TlMo6Se8 in R-3, rhombohedral, at the r2SCAN equilibrium geometry / r²SCAN with spin–orbit coupling / resistivity–mean free path product for transport along a, constant-λ approximation 53.5 ×10⁻¹⁶ Ω m² / product of bulk resistivity and electron mean free path for current along c, with constant mean free path 45.3 ×10⁻¹⁶ Ω m² / resistivity scaling figure of merit ρλ (constant-λ approximation, from orientation-averaged σ) 50.4 ×10⁻¹⁶ Ω m²
polar o-Hf0.25Zr0.75O2 with 3.12% of the cations replaced by Ce, stress-free, Zr24Hf7CeO64 SQS supercell, one configuration / r²SCAN (remark: not checked against measurements) / average high-frequency dielectric constant ε_∞ 5.03